Computed values

formula, case, functional, remark, reactive adsorption energy from the gas (negative if exothermic) [eV]
"acetic acid adsorbed on bare NiSi(010), in the setting Pnma, whose b is the shortest axis", "coverage 0.89 per nm², reacted: split into C2H3O (on Ni and Si) and OH (on Si), 1 C-O bond opened", rev-vdW-DF2, "not checked against measurements; the thin slab distorts; the surface is metastable, as it has a lower form; other products may be lower", -2.49